| compound | symmetry | system | measured | functional | result |
|---|---|---|---|---|---|
| Sc2O3 | P-421c | - | Sc2O3 (bixbyite, Ia-3): band gap 6.3 eV | M06-SX | calculated energy gap 5.83 eV |
| wurtzite GaN | - | (10-10)-plane biaxial strain: +1% | - | WC | minimum optical phonon frequency ω_min at the Γ point (imaginary modes negative) 139.0 1/cm |